Calculated properties

PBE0 predicts that AlAs7In6 (I-4m2, tetragonal) has a calculated energy gap of 1.3 eV.

r2SCAN+rVV10 gives CdCuO3Zn (P4mm, tetragonal) a near-Fermi-level density of states (DOS, window half-width ≈ 0.4 eV) of 0.275 states/eV per atom, a spin polarization P close to the Fermi level of -5.85 % and a largest local magnetic moment (spin contribution) of 0.272 μ_B.

r2SCAN+D3(BJ) predicts that Cl8TiZr (P2, monoclinic) has a shortest Ti–X distance (X in the first shell) of 2.179 Å and a d_max from Ti to its first coordination shell of 2.570 Å.

SCAN predicts that BaCrCuO5Y (P4mm, tetragonal) has a near-Fermi-level density of states (DOS, window half-width ≈ 0.2 eV) of 0.229 states/eV per atom, a spin polarization P close to the Fermi level of 66.72 % and a largest local magnetic moment (spin contribution) of 2.637 μ_B.